Calculated properties

* AlN (aluminium nitride), O<sub>N</sub>-C<sub>N</sub> associate, defect charge 0, Cs point symmetry: r2SCAN interatomic distance d_C–Al from the defect C, averaged over 4 adjacent Al atoms 1.892 Å, interatomic distance d_O–Al from the defect O, averaged over 3 adjacent Al atoms 1.940 Å, total spin magnetic moment 0 μ_B